Task: estimate the LAK result for Ni2VAl [Fm-3m, cubic] (r2SCAN structure) (remark: the lattice has imaginary phonons at 295 K in one or more functionals).
Answer: specific Sharvin conductance, (001) plane 0.640 ×10¹⁵ S/m², specific Sharvin conductance, (110) plane 0.669 ×10¹⁵ S/m² and specific Sharvin conductance, (111) plane 0.698 ×10¹⁵ S/m²

Task: estimate the HSE06 hybrid DFT result for osbornite (titanium(III) nitride) (r2SCAN structure).
Answer: specific Sharvin conductance, (001) plane 1.14 ×10¹⁵ S/m², specific Sharvin conductance, (110) plane 1.27 ×10¹⁵ S/m² and specific Sharvin conductance, (111) plane 1.32 ×10¹⁵ S/m²